| Crystal | Symmetry | Case | Theory | Remark | Result |
|---|---|---|---|---|---|
| clean W(110) | - | etch step NF3(g) → F (on 1 W) + NF2 (on 1 W) (NF3 breaking its N-F bond), 1.13 nm² slab cell | r2SCAN+rVV10 | not checked against measurements | adsorption energy before reaction (negative if bound) -0.52 eV; reaction energy (from the separated reactants to the product) -4.17 eV |
| hcp-Ru(101̄0) slab with one S atom adsorbed per supercell | - | terminated with the top layer 0.78 Å above the second layer, surface cell area 92 Å² | LAK + Boltzmann transport | the same calculation in r2SCAN missed its lab check | diffuseness 1 - p of electron scattering (share of drift momentum lost, 0 if specular) 0.651; added resistivity times thickness per surface of a thick film (averaged over current directions) 4.40 μΩ cm nm; added resistivity times thickness per surface of a thick film (current along [1-210]) 5.45 μΩ cm nm; added resistivity times thickness per surface of a thick film (current along [0001]) 3.34 μΩ cm nm; diffuse-scattering cross-section per defect 17.9 Å²; rise in resistivity times thickness over the clean surface's, scaled to one defect per nm² 1.21 μΩ cm nm |
| CH₃Cl* on Si-terminated NbSi₂(101̄2) | - | - | rev-vdW-DF2 | this method missed its lab check | adsorption energy (negative if bound) -0.42 eV; formation energy (against CH4(g), HCl(g) and H2(g)) 0.43 eV |
| zinc oxide (ZnO) | No. 186 | I1 stacking fault on (0001), normal strain of +3% across the plane (positive = tensile), σ⊥ held at the resulting value and its work included, one per 51 Å in a periodic cell | DFT (r2SCAN) | not checked against measurements | calculated band gap narrowing 0.014 eV; valence band edge relative to the perfect crystal's 0.007 eV; conduction band edge relative to the perfect crystal's -0.007 eV |
| amorphous InGaZnO4 | - | In atom (bonded to 5 O; to 6 O without the defect; 2.65 Å from the defect) at an O vacancy holding one H (charge +1; as H on metal; the missing O was bonded to 2 In and 2 Zn; nearest metals In at 2.0 Å, Zn at 2.2 Å, Zn at 2.2 Å, In at 2.6 Å and Zn at 3.2 Å) | DFT (r2SCAN) | such values missed their lab check, which had only other elements; a learned potential made the glass | quadrupole coupling C_Q of ¹¹⁵In 177 MHz; field-gradient asymmetry η 0.21 |
| reaction MoCp(CO)(NO)* → Mo(CO)(NO)* + (Cp)* on Mo(321) | - | - | rev-vdW-DF2 | this method missed its lab check; the barrier may be too low, as DFT didn't follow the whole path; the saddle is mainly another motion than the bond's breaking | activation barrier from the adsorbed reactant 0.21 eV |
| SiHN(CH₃)₂* → N(CH₃)₂* + SiH* on Si-terminated Mo₅Si₃(110) | - | - | rev-vdW-DF2 | this method missed its lab check | activation barrier from the adsorbed reactant 0.98 eV |
| substrate-free HfO₂ film with a thickness of 6 cation layers, cut parallel to the (001) plane of the polar Pca21 crystal | - | spontaneous polarization along c, positive termination gains 1 Cl⁻ and negative termination gains 1 H⁺, both per 26 Å² | LDA on r2SCAN+rVV10 geometries | not checked against measurements | surface energy (mean of both faces, relative to the crystal and free HCl at 0 K) 1.29 J/m²; energy relative to the bulk monoclinic (P21/c) phase and free HCl at 0 K 401.4 meV per cation; energy of the crystal that it was cut from relative to the bulk monoclinic (P21/c) phase 48.6 meV per cation |
| Si (Fd-3m) with Al on 0.781% of the Si sites (3.9×10²⁰ cm⁻³) | - | periodic array of neutral dopants, at the undoped r2SCAN lattice, no spin-orbit coupling | HSE06 on r2SCAN geometries | not checked against measurements | band velocity relative to the undoped band's (corrected for the array's band folding, at the Fermi surface) 0.96; spectral weight kept by the unfolded band (at the Fermi surface) 87 %; share of the band on Al (at the Fermi surface) 3.0 %; share of the band on the replaced atom before doping (at the Fermi surface) 0.8 % |
| α-quartz SiO2 | P3221 | vacancy of Si next to interstitial H, charge +1, spin 1, about C1 symmetry, nucleus: Si with 4 O at 1.61 to 1.70 Å, 3.7 Å from the atom with the most spin | PBEsol on HSE06 geometries | - | net spin on the atom (in its Voronoi cell) 0.000 electrons |
| gas-phase dissociative ionization e⁻ + RhMeF2 → RhMeF⁺ + F + 2 e⁻ | - | - | ωB97M-V//ωB97X-D3(BJ) | not checked against measurements | thermochemical threshold energy at 0 K 12.89 eV |
| gaseous SnH3(NiPr2) | - | name: (diisopropylamido)trihydridotin | ωB97M-V//ωB97X-D3(BJ) | the ion is at best metastable | Sn 5p share of the extra electron's orbital in the relaxed anion 36 %; N 2p share of the extra electron's orbital in the relaxed anion 19 %; H 1s share of the extra electron's orbital in the relaxed anion 19 %; Sn 5s share of the extra electron's orbital in the relaxed anion 17 %; share of the extra electron's orbital in the relaxed anion that lies outside the free atoms' occupied shells 5 %; root-mean-square radius of the extra electron's orbital in the relaxed anion 2.3 Å |
| gas-phase bond fission of LaH₂(OH) yielding LaH(OH) + H | - | - | r2SCAN-D4//ωB97X-D3(BJ) | not checked against measurements | bond dissociation energy at 0 K 2.75 eV |
| surface reaction CH₂CHCH* + O* ⟶ CH₂CHC* + OH* on the Ir(111) slab | - | - | optB88-vdW//rev-vdW-DF2 | the same calculation in rev-vdW-DF2 missed its lab check | activation barrier from the separately adsorbed reactants 1.36 eV |
| AlH(CH3)2Cl adsorbed on Al-terminated θ-CuAl2(001) | - | - | optB88-vdW//rev-vdW-DF2 | the same calculation in rev-vdW-DF2 missed its lab check; an adsorbate has partly split | formation energy (against Al(s), CH4(g), HCl(g) and H2(g)) -1.79 eV |
| amorphous In-Ga mixed oxide with a molar In-to-Ga ratio of 3:1 | - | O atom (bonded to 4 In; 3.19 Å from the defect) at an O vacancy holding one H (charge +1; as H on metal; the missing O was bonded to 3 In; nearest metals In at 2.0 Å, In at 2.1 Å, In at 2.2 Å, In at 3.7 Å and In at 3.7 Å) | LAK on r2SCAN geometries | such values missed their lab check; a learned potential made the glass | quadrupole coupling C_Q of ¹⁷O -0.80 MHz |
| amorphous indium gallium zinc oxide with an atomic ratio of In:Ga:Zn = 5:1:3 | - | O atom (bonded to 2 In and 1 Ga; 3.40 Å from the defect) at an O vacancy (charge +2; the missing O was bonded to 2 In and 1 Zn; nearest metals Zn at 2.0 Å, In at 2.4 Å, In at 2.5 Å, In at 3.4 Å and In at 3.5 Å) | LAK on r2SCAN geometries | such values missed their lab check; a learned potential made the glass | quadrupole coupling C_Q of ¹⁷O 4.86 MHz |
| Ga⁺ + Cl + 2e⁻ channel of gas-phase GaCl electron ionization | - | - | r2SCAN-D4//ωB97X-D3(BJ) | not checked against measurements | thermochemical threshold energy at 0 K 10.96 eV |
| holes self-trapped as a peroxide in the +2 charge state in amorphous gallium zinc oxide (Ga:Zn atomic ratio 2:1) | - | on atoms at most a few Å from an O site at the VB maximum, starting bond distances to Ga/Zn/Zn = 1.82/1.90/1.94 Å, EC − EF = 0, ref. perfect film | HSE06 (relaxed in HSE06) | a learned potential made the glass; not checked against measurements, and a related check on crystals missed; one site in one model | formation energy (charge +2) 4.56 eV |
| the aqueous equilibrium [Ca(H2O)8]²⁺ + NH2OH ⇌ [Ca(NH2OH)(H2O)7]²⁺ + H2O | - | ligand, in any protonation state: hydroxylamine | ωB97M-V/SMD//B3LYP-D4 with 12 explicit outer waters | this method missed its lab check; the method's mean absolute error on like measurements is 1.8 log units | log10 of the binding constant at 25 °C 1.4; standard Gibbs energy of reaction at 25 °C -8.2 kJ/mol |
| amorphous indium gallium zinc oxide with an atomic ratio of In:Ga:Zn = 3:1:1 | - | O atom (neighbours Ga at 1.80 Å (which has 4 O), In at 2.06 Å (4 O), Zn at 2.06 Å (5 O); 3.22 Å from the defect) at an O vacancy (charge 0; the missing O was bonded to 3 In and 1 Ga; nearest metals Ga at 1.6 Å, In at 1.8 Å, In at 2.4 Å, In at 2.7 Å and In at 3.4 Å) | r2SCAN ΔSCF | not checked against measurements; a learned potential made the glass | core-level O 1s binding-energy shift (relative to its element's mean in the defect-free film) -0.10 eV |
| bare monoclinic WO₃(001) substrate | - | ordered monolayer of the thiol C18H38S (R-SH → RS* + H*, R = octadecyl, H* on a surface anion), 1-molecule cell, 1.84 molecules/nm² | r2SCAN+rVV10 on rev-vdW-DF2 geometries | this kind of calculation missed its lab check; such changes were mostly too negative; protons moved, so the layer isn't quite the equation's product | change in work function on coating (the step in the vacuum level, with no band bending) -1.21 eV |
| pair of neutral Zn and Se atoms in vacuum | - | most stable electronic state found, plus sign indicates excess positive charge on the Se side | scalar-relativistic r2SCAN | - | dipole moment (1.2 Å apart) -1.47 D; dipole moment (1.3 Å apart) -1.98 D; dipole moment (1.4 Å apart) -2.43 D; dipole moment (1.5 Å apart) -2.85 D; dipole moment (1.6 Å apart) -3.22 D; dipole moment (1.8 Å apart) -3.89 D |
| Ru adatom on CsCl-structured RuAl(211) with mixed Al–Ru termination | - | unreconstructed surface | RPBE | not checked against measurements; its lowest form is Ru on Al's site plus Al adatom; uses lower magnetic states in which it wasn't relaxed; this ideal face wouldn't be stable in equilibrium | effective formation energy (against the bulk, stoichiometric crystal at 300 °C) 0.30 eV |